DFT results

Calculations on PtPdNi [Pmmm, No. 47] with PBE yield a crystallographic density D_x of 14.12 g/cm³, a signed distance to the hull of all other phases (positive above) of 43 meV atom⁻¹, an atomization energy per atom of 4.69 eV per atom and a total DOS at the Fermi energy of 1.66 per eV per atom.
With PBE, we obtain for Co2SbAs3 [P-1, No. 2] a cell volume per atom of 16.8 Å^3/atom.
Calculations on BaPt2 [Fd-3m] with PBE yield a crystallographic density D_x of 13.49 g/cm³, a signed distance to the hull of all other phases (positive above) of -117 meV atom⁻¹, an atomization energy per atom of 5.09 eV per atom and a total DOS at the Fermi energy of 0.56 per eV per atom.
Calculations on Na2C2O4 [P21/c, No. 14] with HSE06 yield a static dielectric constant of 5.8.
With r2SCAN+rVV10, we obtain for Sn2BiSe2I3 [P3m1, No. 156] a ΔH_f of -0.47 eV per atom.
Calculations on ZnBaSbF [P4/nmm, No. 129] with r2SCAN yield a bulk modulus of 47 GPa.
Calculations on delafossite CuCoO2 [R-3m] with r2SCAN+U yield a ΔH_f of -1.05 eV per atom.
Calculations on SrLiP [P63/mmc, No. 194] with PBE yield a crystallographic density D_x of 3.12 g/cm³ and an atomization energy per atom of 3.24 eV per atom.
Calculations on ZnCuBS3 [Cc, No. 9] with HSEsol yield a calculated E_g (direct) of 3.53 eV and a crystallographic density D_x of 4.19 g/cm³.
With r2SCAN+rVV10, we obtain for BeCuRb2Cl6 [P21/m, No. 11] a cell volume per atom of 28.8 Å^3/atom.
Calculations on Pt4Rh2GeSi [Cm, No. 8] with r2SCAN yield a shear modulus of 62 GPa and a Young's modulus of 170 GPa.
Calculations on NbZrGe [P4/nmm, No. 129] with r2SCAN yield a magnetization M of 0.00 μB per atom.